First-principles data

At the MACE-MPA-0 (machine-learned potential) level, CuGa₂SiN₄ [P-6m2, hexagonal] shows a bulk modulus of 169 GPa.

According to PBEsol+D3, trigonal Te [P3121] has a bulk modulus of 49 GPa. As measured, it has a bulk modulus of 23 GPa (measurement temperature between 1 and 300 K).

At the r²SCAN+rVV10 level, SbO [Pm-3m] shows a bulk modulus of 121 GPa.

According to GGA-PBEsol, α-cristobalite-like CO₂ has a bulk modulus of 132 GPa. Measurements on CO2 (I, Pa-3) find a bulk modulus of 6.1 GPa.